Calculated properties

## Ca2RuGaN [P4/mmm]
DFT-r2SCAN results
interband contribution to ε2 at 0.5 eV: 38
interband contribution to ε2 at 0.75 eV: 64
interband contribution to ε2 at 1 eV: 36
interband contribution to ε2 at 1.25 eV: 32
interband contribution to ε2 at 1.5 eV: 25
interband contribution to ε2 at 2 eV: 15

## Ba2Au6GaSi2 [R-3m, No. 166]
DFT-r2SCAN results
interband contribution to ε2 at 0.5 eV: 51
interband contribution to ε2 at 0.75 eV: 41
interband contribution to ε2 at 1 eV: 27
interband contribution to ε2 at 1.25 eV: 24
interband contribution to ε2 at 1.5 eV: 23
interband contribution to ε2 at 2 eV: 15